Calculated properties

monoclinic ordered In0.375Ga0.375Al0.25P (space group C2, no. 5) by DFT-r2SCAN -> theoretical energy band gap 1.81 eV
(001) monoclinic PtCu2 surface (space group P21/m, no. 11), t_film = 12.8 Å by WC -> theoretical energy band gap 0.00 eV
rhombohedral indium sulfide (space group R-3m, no. 166), sheet, 1L nanosheet by DFT-PBE -> theoretical energy band gap 1.15 eV [observed: bulk In2S3 (I41/amd): band gap 1.96 eV]
Cr2MoSi (space group Ama2) by DFT-r2SCAN -> theoretical energy band gap 0.00 eV